ilmenite CdTiO3(10-11) surface, 4.3 Å film by PET-OMat-S (machine-learned potential) → surface energy per unit area 0.8 J m⁻²
In1 N3 Sc1 Y1 (C2/m) by r2SCAN meta-GGA → heat of formation -1.4 eV/atom
Cl1 N1 Zr1, Va_N (q = 0) defect in a sheet, 24-atom cell by DFT (PBEsol) → out-of-plane distance between the outermost atoms 6.195 angstrom, mean radial shift ⟨Δr⟩ of the defect's first neighbours (negative if inward) 0.025 angstrom, maximum host-atom displacement Δr_max 0.111 angstrom
delafossite LaCuO2 (R-3m), (10-10) surface, 7.8 Å film by DFT (PBE) → calculated band-gap energy 0.0 eV
Ge3C (P63mc), (10-10) surface, 9.3 Å film by DFT-LDA → density of states N(E) averaged over approximately E_F ± 0.2 eV 0.315 states/eV per atom
omega-WB2 by MS2 → density of states N(E) averaged over approximately E_F ± 0.4 eV 0.282 states/eV per atom
WVS3Se (P3m1) by PBE+D3(BJ) → density of states N(E) averaged over approximately E_F ± 0.4 eV 0.337 states/eV per atom, spin polarization near E_F -24.29 %, largest local magnetic moment (spin contribution) 0.605 Bohr magnetons
Cd1 Hg3 Mg1 S5 (Imm2), Ag_Hg defect (site 3 of 3), 16.7% Ag by r2SCAN meta-GGA (remark: doubtful: the moment doesn't fit the electron count, so bands are partly filled on this k-mesh) → M_tot per cell 0.573 Bohr magnetons, largest local magnetic moment (spin contribution) 0.103 Bohr magnetons